First-principles data

## rutile-type CaBr2 (P42/mnm)
G₀W₀@r2SCAN (with r2SCAN's spin-orbit coupling added) results
calculated minimum direct band gap (G0W0+SOC): 7.27 eV
calculated ΔE_g (direct minus fundamental, SOC-corrected G0W0): 0.00 eV

## NbV₃P₄O₂₀ (No. 79), temperature: 300
Boltzmann equation in PET-MAD, on a structure that the potential relaxed and DFT didn't results
coherence fraction κ_C/κ_L at 300 K (MLIP, BTE): 7.33 %
four-phonon scattering fraction for heat-carrying phonons at 300 K (BTE, MLIP): 7.4 %
phonon MFP at 50% of cumulative κ_L at 300 K from the Boltzmann transport equation with an MLIP: 47.6 nm
κ_ph(300 K) along a from Boltzmann transport with a machine-learned force field: 8.86 W/(m K)
b-axis lattice thermal conductivity at 300 K (machine-learned interatomic potential, phonon BTE): 8.86 W/(m K)
lattice thermal conductivity along the c axis at 300 K (BTE, MLIP): 2.80 W/(m K)

## Al₃SiCN₃ (No. 31)
r²SCAN results
ρ_calc: 3.24 g cm⁻³
formation energy ΔE_cp relative to the most competing phases: 120 meV atom⁻¹
cohesive energy (E_coh): 5.86 eV per atom

## Li2MgCrRe2B6P12 (Cmc21)
HSE06 results
magnetization M: 0.00 μB/atom

## Zn3InAlO6 (R3m)
r²SCAN results
G: 57 GPa
elastic modulus (E): 153 GPa

## MgSnSb₂ (No. 122), temperature: 300
r2SCAN+rVV10 results
r2SCAN BTE lattice thermal conductivity along c at 300 K: 7.85 W/(m K)

## Sc₈Co₇Rh (No. 221)
r²SCAN results
highest magnetic moment on any atom: 1.24 Bohr magnetons
J_s: 0.01 T
magnitude of the spin polarization at the Fermi level: 8 %
magnetic energy difference ΔE = E_other − E_FM (lowest-energy other order): -20 meV per magnetic atom

## La2BiV2O8(AsO4) (C2/c)
r²SCAN results
G: 37.6 GPa
elastic modulus (E): 102 GPa

## InS (indium monosulfide) (No. 61)
r²SCAN results
K_0: 22 GPa

## TaAu2 (I4/mmm), (001) surface
r2SCAN+rVV10 results
E_vac − E_F: 5.26 eV

## YCo₃O₆ (No. 14)
r²SCAN results
G: 116 GPa
elastic modulus (E): 297 GPa

## GeSi₂As₃ (No. 8)
r2SCAN+rVV10 results
G: 26 GPa
elastic modulus (E): 64 GPa

## Na₃BiSe₃ (No. 198), (110) surface plane
r2SCAN+rVV10 results
surface energy σ: 0.43 J/m^2

## Ga₄GeSe₄ (No. 82), (100) surface plane
r2SCAN+rVV10 results
surface energy σ: 0.70 J/m^2

## BaSr₂Ca₂Ge₂N₆ (No. 12), (001) surface plane
r²SCAN results
surface energy σ: 0.99 J/m^2

## LiAlB₄ (No. 191), spin-orbit: if heavy
linear response in r2SCAN results
electron-phonon coupling strength: 0.64